According to r2SCAN on r2SCAN+rVV10 geometries, a surface Co atom (bonded to 9 Co, and to Cl of the adsorbate; 0.1 Å above the adsorbate-free surface's top heavy atom; one of 7 alike) beside reacted Si2Cl6 (split into Cl3Si2 (on Co) and 3 × Cl (on Co)) on clean Co(0001) (coverage 1.19 × 10¹⁴ cm⁻²) (remark: other products may be lower) has a Bader charge of Co (ground state) of 0.20 e, a Bader charge of Co (with the core hole, counting its charge) of 0.05 e, a local spin moment of Co (ground state) of 1.93 μB, a local spin moment of Co (with the core hole) of 0.53 μB and a range of the initial-state Co 2p3/2 shifts over the like atoms (highest less lowest) of 0.08 eV.